{"formula": "decomposition of surface-bound MoO₂Cl₂ to surface-bound MoO₂Cl and Cl on Mo(321) with 10.8 coadsorbed O atoms per nm²", "case": "periodic surface cell of 1.11 square nanometres", "xc": "RPBE//rev-vdW-DF2", "remark": "the layer rearranges into a higher form than its reference, and a lower one may exist; an adsorbed state may be short-lived; further bonds break past the saddle", "transition-state energy relative to the adsorbed reactant [eV]": 0.04}
{"formula": "scission of surface-bound CH₂C(O)CHCC(CC)CC into surface-bound CH₂C(O)CHCC(C)CC and a carbon adatom on Ru(101̄1)", "xc": "RPBE//rev-vdW-DF2", "transition-state energy relative to the adsorbed reactant [eV]": 0.91}